Simulation summary

Formula & Symmetry & Case & Method & Result \\
\hline
hexagonal PbZr2C & #194 & Zr(Pb)⁰ center, 32 atoms/cell & BEEF-vdW & density of states within about 0.4 eV of the Fermi level 0.518 states/eV per atom \\
tetragonal Pd12NbZrSb2 & #139 & - & HSE06 hybrid DFT & volume 16 Å³/atom \\
ε-Ti2N & #136 & Hf(Ti) center, 6.25% Hf-doped & r²SCAN+SOC & density of states within about 0.4 eV of the Fermi level 0.468 states/eV per atom \\
monoclinic Hf3Sc2YC6 & #12 & - & HSE06 hybrid DFT & density of states within about 0.4 eV of the Fermi level 0.396 states/eV per atom \\